First-principles data

Crystal; Case; Functional; Remark; Barrier to the wall stepping through the defect in the more favourable direction [eV]; Energy barrier for the DW to step through the point defect, hard direction of motion [eV]; Overall DW propagation barrier across the defect site (easier direction) [eV]; Overall migration barrier of the domain wall past the defect in the harder direction [eV]
N_O at the 180° domain wall on (010) in polar orthorhombic HfO2 (space group Pca2_1); with the tetragonal pattern reversed and the polar layers in register, which is locally Pbca, at -2% biaxial strain across the polar axis, charge -1, defect at (0.25, 0.75, 0.25) of the non-polar parent's cell, 3-fold O site, one defect per 52 Å² of wall, wall moving with oxygen crossing the cation plane; r2SCAN on r2SCAN+rVV10 geometries; "not checked against measurements; uncorrected for its images' field, which can attract the wall"; 0.757; 0.793; 0.797; 0.829